* fourfold vacancy beside Sr in polar HfO2 at Δμ(O) = −2 eV: HSE06 thermodynamic trap depth for the first electron 1.90 eV, defect relaxation energy for the first captured electron 1.31 eV, U value of the defect 0.375 eV, BE 1.79 eV